Simulation summary

According to r2SCAN meta-GGA, Li on Hf's site in monoclinic HfO2 in P21/c (net spin 1 μB at charge -2 and 0 μB at charge -3) (remark: one charge is never the lowest (negative U); from an extrapolated curve; such barriers missed their lab check, and real ones can be far lower) has a Marcus barrier for conduction-band electron capture by the -2 charge state of 2.16 eV.